First-principles data

Q: What does DD-PBE0 on HSE06 geometries give for Os on In's site in bixbyite In2O3 in Ia-3 (charge +1, spin 1, on the In site with 6 O at a mean 2.18 Å, about Ci symmetry, nucleus: In with 6 O at 2.12 to 2.22 Å, 3.83 Å from the atom with the most spin, mean of 4 alike) (remark: rough, as it's sensitive to the k-mesh; the isotropic part lacks core polarization)?
A: The ¹¹⁵In isotropic hyperfine constant is 6.91 MHz and the ¹¹⁵In anisotropic HF coupling A_aniso (A∥ = A_iso + 2A_aniso) is 0.54 MHz.